Q: What does r2SCAN meta-GGA give for In replacing Ni in rutile nickel fluoride (P4₂/mnm, #136) (1 in 8)?
A: The cell parameter a is 4.724 Å, the c lattice constant is 3.122 Å, the average bond length at the dopant site (6 nearest neighbors) is 2.112 Å and the relative change in volume per atom is 5.304 %.